| Compound | Symmetry | Theory | Volume [Å³ per atom] |
|---|---|---|---|
| Sc2InAl | P4/mmm | DFT-r2SCAN | 20.8 |
| orthorhombic Ag1 Rb3 Si4 | Pmmn | DFT-r2SCAN | 32.2 |
| tetragonal Cu1 Ga1 Te4 Zn2 | I-42m | r2SCAN+rVV10 | 27.5 |
| NaCl-type promethium mononitride | - | DFT-r2SCAN | 16.6 |